DFT results

ZrMn6Ga6 (#71); DFT-PBE; cell volume per atom: 14.1 Å³ per atom
FeCo2Mn (#99); DFT-PBE (remark: doubtful); net magnetization: 0.75 Bohr magnetons per atom